Compound  Space group  Case  Theory  Remark  Result
Pt3Ni5Si8  Pm  Mn substituting for Ni (site 5 of 5), 1 in 10  PBE  -  length of lattice vector a 5.320 angstrom; b-axis lattice constant 3.452 angstrom; lattice constant c 11.71 angstrom; ⟨dNN⟩ (dopant site, 10-fold coordination) 2.545 angstrom; lattice volume change on a per-atom basis -0.144 %
YScV2Si4S4  I4mm  -  PBEsol  -  ΔEf -0.94 eV atom⁻¹
hexagonal Mn3Ga  P63/mmc  -  PBE  not the ground state; doubtful: the run may have ended in a false, metastable or unconverged electronic or spin state  ΔEf 0.01 eV atom⁻¹
GaInSbAs(11-20) surface  R3m  4.3 Å thick layer  PBE+D3(BJ)  doubtful: it includes the strain energy of another functional's geometry  surface energy 0.55 J/m2